With DD-PBE0 on HSE06 geometries, we obtain for the complex formed by Li at the Ga position and Al at the Ga position in Ga1 N1 (charge -1, spin 1/2, about C1 symmetry, nucleus: Ga with 4 N at 1.93 to 1.96 Å, 1.94 Å from the atom with the most spin, the lower in isotropic coupling's size of 2 such) a ⁶⁹Ga nuclear quadrupole coupling eQV_zz/h of 15.2 MHz and a net spin within the atom's Voronoi cell of -0.005 electrons.